strontium iron oxide Sr2FeO4 (I4/mmm, #139) by GGA-PBE -> cell volume per atom 13.3 Å3/atom
Th2CoAu3 (P-6m2) by GGA-PBEsol -> formation energy per atom -0.45 eV atom⁻¹
Fe6PtNi intermetallic (Fm-3m, #225), Va_Pt (q = 0) defect, calculated in a cell of 32 atoms by r²SCAN -> density of states within about 0.4 eV of the Fermi energy 0.902 states/eV per atom, spin polarisation in the vicinity of the Fermi level -70.96 %, total spin moment per cell 73.53 μ_B, highest spin moment of any atom 2.989 μ_B
B19 IrMo, (110) facet, d_slab = 4.7 Å by GGA-PBE -> nearest-neighbor distance averaged over all atoms 2.534 Å, geometric slab thickness excluding atomic radii 3.232 Å, smallest interatomic separation 2.517 Å